bare Mo(110) versus amorphous Si3N4 with 4.3 NH2 and 4.3 NH per nm², initial uptake of Mo(CO)6 after the inhibitor HCOOH (100 Pa; a full layer wherever it stays), precursor at 10 Pa by transition-state theory on optB88-vdW//r2SCAN+rVV10 (no better than guessing on published processes) (remark: r2SCAN+rVV10 missed its lab check on sticking probabilities; first steps on ideal surfaces, not a film's selectivity; one patch of a glass that a learned potential made; the slab has a lower form; this approach missed its lab check on selectivity; uptake on Si3N4 may be too high) -> log10 of the uptake rate on Mo(110) over that on Si3N4 (150 °C) -8.4, log10 of the uptake rate on Mo(110) over that on Si3N4 (250 °C) -7.4